Simulation summary

Cs2CuAuI6 in I4/mmm, neutral Cs interstitial, 30-atom cell by PBEsol -> theoretical widest gap near the Fermi level 0.949 eV, theoretical gap between filled and empty levels 0.000 eV
ScInZnSe3 in P21/m, (010) surface, 7.7 Å film by PBEsol -> theoretical band gap 1.21 eV
Nb2W3Mo4 in P-3m1, (10-10) surface, 7.7 Å film by rev-vdW-DF2 -> density of states within about 0.2 eV of the Fermi level 0.861 states/eV per atom
Sn2Ag8Mg in C2/m by SevenNet-l3i5 (machine-learned potential) -> shear modulus (Hill average) 12.20 GPa, Young's modulus (Hill average) 34.82 GPa, Poisson's ratio (Hill average) 0.427, longitudinal speed of sound in a polycrystal 3.300 km/s, transverse speed of sound in a polycrystal 1.177 km/s, elastic Debye temperature 148.5 K
NbTi2HfN4 in P4mm, arsenic on the nitrogen site (As_N) (next to 1 Hf, 4 Nb and 1 Ti), substituted fraction x = 1/16 by HSE06 -> density of states within about 0.4 eV of the Fermi level 0.232 states/eV per atom
Al3Ni5 in Cmmm, zinc on the nickel site (Zn_Ni) (next to 4 Al and 8 Ni), substituted fraction x = 1/20 by MACE-MPA-0 (machine-learned potential) -> substitution energy 0.14 eV
ZnTi5Sb2 in I4/mcm, (101) surface, 6.9 Å thick film by HSE06 -> theoretical band gap 0.00 eV
Ga5N3Se3 in Pmm2 by MS2 -> density of states within about 0.4 eV of the Fermi level 0.061 states/eV per atom